{"formula": "ilmenite-type LN", "sg": "R-3", "xc": "HSE06", "theoretical direct band gap [eV]": 5.50, "experiment": "LiNbO3 (R3c): smallest direct gap = 4.3 eV (single crystal, 298 K, direct transition)"}
{"formula": "cobalt palladium chloride (CoPdCl4)", "sg": "P2_1/m", "xc": "r2SCAN+U", "average volume per atom [Å³/atom]": 22.7}